Crystal, System, Functional, Remark, Result
"MeSO3H adsorbed on hydroxylated monoclinic ZrO2(-111), with 4.5 bridging OH per nm²", "coverage 0.75 per nm², reacted: split into CH3SO3 (on Zr) and H (on O), 1 O-H bond opened", rev-vdW-DF2//r2SCAN+rVV10, not checked against measurements; other products may be lower, "adsorption energy with surface reaction, referenced to the gas-phase molecule (exothermic negative) -2.50 eV"
HfSiO4 glass, "reaction Hf-O + NH3 → Hf-NH2 + H-O of one molecule with one Hf-O bond, for a single typical 2.07 Å bond, target Hf 6-fold coordinated by O, leaving O attached to 1 Si and 2 Hf at 100° and 141° to the bond", r2SCAN+rVV10, a learned potential made the glass; other bonds change too; the attacked bond doesn't fully break, ZPE correction to the reaction energy (from the gas-phase molecule and pristine glass) 0.14 eV
aqueous [Ti(H3SiO4)(OH)(H2O)4]²⁺, "octahedral, singlet, ligand bound by 1 O, protonated at O ×3; ligand, in any protonation state: silicate", B3LYP-D4/C-PCM with no outer waters, -, Ti–O(ligand) distance 1.790 angstrom; d(Ti–OH) 1.771 angstrom; min. Ti–water bond length 2.055 angstrom; maximum Ti–O distance to coordinated water 2.152 angstrom
gas-phase dissociation Zr(MeCp)⁻ → Zr⁻ + MeCp, -, ωB97M-V//ωB97X-D3(BJ), not checked against measurements; spin-contaminated; an atom's spin-orbit lowering may be too small, D(0 K) 4.24 eV